Calculated properties

Formula  Symmetry  System  Theory  Surface energy per unit area [J/m2]
NiFe  C2/m  (100) surface, 4.1 Å film  MACE-MPA-0 (machine-learned potential)  1.8